With r²SCAN+U, we obtain for Li2MgO4Pu (I-4m2) a Pu 6d electron count per atom (filled states) of 1.6, an occupied Pu 6d band center relative to the valence band maximum of -4.23 eV, a Pu 5f electron count per atom (filled states) of 4.9, an occupied Pu 5f band center relative to the valence band maximum of -1.17 eV, an O 2p electron count per atom (filled states) of 5.0 and an occupied O 2p band center relative to the valence band maximum of -3.07 eV.
Calculations on Cs2Ac2IrO7 (R-3c) with r2SCAN yield a Cs 5p electron count per atom (filled states) of 5.9, an occupied Cs 5p band center relative to the valence band maximum of -7.37 eV, an Ac 6d electron count per atom (filled states) of 1.1, an occupied Ac 6d band center relative to the valence band maximum of -2.52 eV, an Ac 5f electron count per atom (filled states) of 0.4 and an occupied Ac 5f band center relative to the valence band maximum of -2.26 eV.
With r²SCAN+U, we obtain for Ruddlesden-Popper Co3Nd4O10 (P2_1/c) a Nd 5d electron count per atom (filled states) of 1.2, an occupied Nd 5d band center relative to the Fermi level of -3.94 eV, a Co 3d electron count per atom (filled states) of 7.1, an occupied Co 3d band center relative to the Fermi level of -3.71 eV, an O 2p electron count per atom (filled states) of 5.0 and an occupied O 2p band center relative to the Fermi level of -3.52 eV.
Calculations on V5WSi2 (P-4m2) with r2SCAN yield a V 3d electron count per atom (filled states) of 4.0, an occupied V 3d band center relative to the Fermi level of -1.56 eV, a W 5d electron count per atom (filled states) of 5.2, an occupied W 5d band center relative to the Fermi level of -2.48 eV, a Si 3p electron count per atom (filled states) of 3.1 and an occupied Si 3p band center relative to the Fermi level of -3.64 eV.